Simulation summary

r²SCAN run on Zr2Cu4Zn (space group R-3m) finished: energy of formation = -0.16 eV/atom
r2SCAN+rVV10 run on PbGd4O4Br (space group P4_2/mmc) finished: calculated band gap = 0.00 eV